First-principles data

| Formula | Space group | System | Functional | Remark | Result |
|---|---|---|---|---|---|
| CdZn6O7 | Imm2 | neutral O vacancy (site 2 of 4), 28-atom cell, from the pure elements | LDA | doubtful: it includes the strain energy of another functional's geometry | formation energy E_f 4.67 eV |
| Nb4InGaB2 | P-6m2 | Hg-for-Ga substitution (Hg_Ga), 1 in 4 | HSE06 | - | D(E) averaged from about 0.4 eV below to about 0.4 eV above EF 0.246 states/eV per atom |
| In2Al2NP3 (11-20) | P3m1 | 9.6 Å film | HSE12s | - | ionization energy 5.69 eV |
| Y2Rh3PdIn2 | P3m1 | neutral antisite Pd on the Rh sublattice (Pd_Rh) (next to 3 In, 1 Pd, 3 Rh and 4 Y), 32-atom cell | HISS | - | D(E) averaged from about 0.4 eV below to about 0.4 eV above EF 0.422 states/eV per atom |
| LaRhIn (10-10) | P-62m | 19.6 Å film | r²SCAN+D3(BJ) | - | work function φ 2.81 eV |
| W7Mo | R-3m | neutral W vacancy (V_W) (site 2 of 3), 32-atom cell | r²SCAN+D3(BJ)+SOC | doubtful | D(E) averaged from about 0.4 eV below to about 0.4 eV above EF 0.405 states/eV per atom |
| Y2CoNiB2N2 | P-4m2 | Cd-for-Co substitution (Cd_Co), 1 in 4 | PBEsol+DMFT | - | largest persistent d-electron local moment in the paramagnet 0.190 μ_B; largest instantaneous d-shell moment m_inst 1.451 μ_B |
| CaAgCuSi2 | - | slab cut parallel to the (100) plane, about 8 Å thick, with Cd for the outermost Ag | optB88-vdW | - | work function φ 4.18 eV |
| MgScCu2 | Fm-3m | - | HSE06 | doubtful: it includes the strain energy of another functional's geometry | formation energy per atom -0.20 eV atom⁻¹ |
| BaIrRhSi2 | I-4m2 | - | SevenNet-l3i5 (machine-learned potential) | - | V/N 20.7 Å3/atom |
| L10 AuCu | P4/mmm | Pt-for-Cu substitution (Pt_Cu), 1 in 16 | HSE06 | - | substitution energy 0.04 eV |
| CdHg3ZnSe5 | Imm2 | (100) surface, 8.5 Å film | PET-MAD-S 1.6 (machine-learned potential) | - | E_surf 0.26 J/m2 |
| Zr2Ge | - | (100) film, about 10 Å thick, with Sc for the outermost Zr | HISS | - | D(E) averaged from about 0.2 eV below to about 0.2 eV above EF 0.770 states/eV per atom |
| Ta5Cu4Ge4 | P-1 | neutral interstitial N atom (N_i), 26-atom cell, from the pure elements | r²SCAN+SOC | doubtful: it includes the strain energy of another functional's geometry | formation energy E_f -0.38 eV |
| Cd5SSe4 | I-4 | neutral interstitial Cu atom (Cu_i), 30-atom cell, from the pure elements | LDA | doubtful: it includes the strain energy of another functional's geometry | formation energy E_f 1.55 eV |
| Fr2VOF5 (1 0 0) | I4mm | 9.5 Å film | HISS+SOC | - | ionization energy 9.40 eV |
| MnPdO4 | C2/m | - | r²SCAN+rVV10 | not the ground state | maximum local spin moment 2.709 μ_B |
| Ba2Pt3Ga | Pmm2 | Ge-for-Ga substitution (Ge_Ga), 1 in 4 | PBEsol | - | substitution energy -0.09 eV |
| UPtAl | P-62m | neutral Pt vacancy (V_Pt) (next to 6 Al and 3 U), 27-atom cell, from the pure elements | r2SCAN | doubtful: it includes the strain energy of another functional's geometry | formation energy E_f 3.83 eV |
| Hf2SSe3 | - | neutral Se vacancy (V_Se) (site 2 of 3) in a sheet, 36-atom cell | HSE06 | doubtful: the k-mesh, or the interpolation on it, may be too coarse | computed maximum gap around the Fermi energy 1.508 eV |
| yttrium monocarbide | C2/m | - | r2SCAN | - | D(E) averaged from about 0.4 eV below to about 0.4 eV above EF 0.515 states/eV per atom |
| La2Cu2AsP | C2/m | - | PET-OMat-S (machine-learned potential) | - | formation energy per atom -0.98 eV atom⁻¹ |
| BaCuAlSi2 | I-4m2 | - | LDA | - | computed band gap 0.00 eV |
| Ba2YB2O6Cl | P21/m | Sr-for-Y substitution (Sr_Y), 1 in 4 | mBEEF | - | computed maximum gap around the Fermi energy 4.946 eV; computed gap between the highest occupied and lowest unoccupied levels 0.038 eV |
| Ca2Au10AlGa | P-4m2 | - | LDA | - | D(E) averaged from about 0.4 eV below to about 0.4 eV above EF 0.353 states/eV per atom |
| Mg3SSe2 (1 0 0) | Immm | 5.7 Å film | HSE06 | - | mean nearest-neighbour (NN) spacing 2.591 Å; vertical distance between the film's topmost and bottommost nuclei 3.917 Å; separation of the closest pair of atoms 2.494 Å |
| ZnMoO4 | P2/c | Sb substituting for Mo, 1 in 4 | rVV10 | - | cell spin magnetic moment 0.992 μ_B; maximum local spin moment 0.161 μ_B |
| Ca3Pd2Au | Cmmm | (010) surface, 14.8 Å film | MS-B86bl | - | computed band gap 0.00 eV |
| CuHg2GaSe4 | I-42m | Na substituting for Hg, 1 in 8 | HSE06 | doubtful: it includes the strain energy of another functional's geometry | substitution energy -0.39 eV |
| RuCuAl4 (1 0 1) | P4/nbm | 11.7 Å film | HSE06 | - | computed band gap 0.00 eV |
| Hf4SnS10 | C2/m | - | HSE06+D3 | - | average interlayer spacing 6.051 Å |
| Hf2NbCN2 | I4mm | - | r2SCAN | - | D(E) averaged from about 0.2 eV below to about 0.2 eV above EF 0.292 states/eV per atom |